1. K2HfTe3O12 (R-3m): r2SCAN m* of holes parallel to the (001) plane 6.0 mₑ, m_h* (∥ c) 1.5 mₑ
2. BeNiGe2O6 (C2/c): r²SCAN+U m_h* (∥ c) 3.7 mₑ, m_h* normal to the bc plane 31 mₑ